Calculated properties

Within r²SCAN, a (110)-oriented surface of NiPt4Co4 [I4/mmm, #139] (film thickness 11.2 Å) is found to have a density of states within about 0.2 eV of the Fermi level of 0.850 states/eV per atom, a spin polarisation near the Fermi level of -65.62 % and a largest spin moment on one atom of 2.167 μB.
Within WC, SnInCu2 [Pmmn, #59] is found to have a density of states within about 0.2 eV of the Fermi level of 0.348 states/eV per atom.
Within HSE06, the (110) surface of MgZrRuRh [F-43m] (6.7 Å film) is found to have a density of states within about 0.2 eV of the Fermi level of 0.468 states/eV per atom.
Within HSE06, a (100)-oriented surface of NbTa7 [I4/mmm, #139] (film thickness 7.0 Å) (remark: doubtful) is found to have a density of states within about 0.2 eV of the Fermi level of 0.958 states/eV per atom.
Ga2Sc6N [Fm-3m, #225] was studied in GGA-PBEsol, where its density of states within about 0.2 eV of the Fermi level equals 0.806 states/eV per atom, its shear modulus (Hill average) equals 58.95 GPa, its Young's modulus (Hill average) equals 143.8 GPa, its elastic constant C11 equals 148.6 GPa, its elastic constant C12 equals 53.96 GPa and its elastic constant C44 equals 68.29 GPa.
Within r²SCAN, a (100)-oriented surface of Fe2GdB2 [I4/mmm, #139] (film thickness 5.4 Å) is found to have a density of states within about 0.2 eV of the Fermi level of 0.489 states/eV per atom, a spin polarisation near the Fermi level of 7.22 % and a largest spin moment on one atom of 7.004 μB.
A (11-20)-oriented surface of ZnNiBe6 [R-3m, #166] (film thickness 7.3 Å) was studied in r2SCAN+rVV10, where its density of states within about 0.2 eV of the Fermi level equals 0.254 states/eV per atom.
Within r2SCAN+SOC, a (110)-oriented surface of AlZn4Pd5 [P4/mmm, #123] (film thickness 8.8 Å) (remark: doubtful) is found to have a density of states within about 0.2 eV of the Fermi level of 0.290 states/eV per atom.
A (100)-oriented surface of CuNiCo [P4/nmm, #129] (film thickness 6.2 Å) was studied in r²SCAN, where its density of states within about 0.2 eV of the Fermi level equals 0.688 states/eV per atom, its spin polarisation near the Fermi level equals -57.93 % and its largest spin moment on one atom equals 2.018 μB.
Within HSE06, a (001)-oriented surface of Zn2AuLa [Cmcm, #63] (film thickness 6.8 Å) is found to have a density of states within about 0.2 eV of the Fermi level of 0.436 states/eV per atom.
A (010) surface slab of Zn5Pd (thickness ≈ 12 Å, Cd substituted for the outermost Zn) was studied in GGA-PBEsol, where its density of states within about 0.2 eV of the Fermi level equals 0.288 states/eV per atom.
Within HISS, GaZnAu4Sc2 [R-3m, #166] is found to have a density of states within about 0.2 eV of the Fermi level of 0.354 states/eV per atom.
A (110)-oriented surface of CuTiHf [I4mm, #107] (film thickness 8.6 Å) was studied in AM05, where its density of states within about 0.2 eV of the Fermi level equals 1.358 states/eV per atom.
Within r²SCAN, a (010)-oriented surface of Al2AgMgSr [Imm2, #44] (film thickness 6.8 Å) is found to have a density of states within about 0.2 eV of the Fermi level of 0.643 states/eV per atom.
A (10-11)-oriented surface of Sn4AgCo2 [R-3m, #166] (film thickness 10.7 Å) was studied in r²SCAN, where its density of states within about 0.2 eV of the Fermi level equals 0.702 states/eV per atom.
Within LDA, a (100)-oriented surface of AlNiRhY2 [Imm2, #44] (film thickness 6.2 Å) is found to have a density of states within about 0.2 eV of the Fermi level of 0.707 states/eV per atom.